Computed values

| formula | space group | case | functional | remark | result |
|---|---|---|---|---|---|
| WHfTe8 | P422 | - | DFT-PBEsol | - | unit-cell edge length a 6.461 angstrom; cell parameter along the c axis 6.852 angstrom; ρ_calc 8.030 g cm⁻³; average nearest-neighbor distance 2.832 angstrom; minimum nearest-neighbour distance 2.821 angstrom |
| InPt2As | Pmn2_1 | (100) face, 5.6 Å thin film | DFT-PBEsol | - | average nearest-neighbor distance 2.522 angstrom; separation of the film's two opposite outermost atomic planes 3.810 angstrom; minimum nearest-neighbour distance 2.456 angstrom |
| HfSSe | P-3m1 | 2D form, 1L | DFT-PBE | doubtful | E_vac − E_CBM 5.10 eV |
| hafnium silicate | P2_1/c | (001) face, 10.0 Å thin film | DFT-PBE | - | E_vac − E_CBM 2.54 eV |